First-principles data

r2SCAN with hybrid band edges predicts that the a-B2Ti2O7/GaN insulator-semiconductor interface (remark: a learned potential made the glass) has an E_v(GaN) - E_v(B2Ti2O7) of 1.61 eV.